DFT results

protolytic elimination of HCl from GeCl3OH + H2O to form GeCl2(OH)2 in the gas phase | PW6B95-D3(BJ)//ωB97X-D3(BJ) (remark: the same calculation in ωB97M-V missed its lab check on activation energies) | singlet TS enthalpy relative to isolated reactants (T = 298 K) 67.8 kJ/mol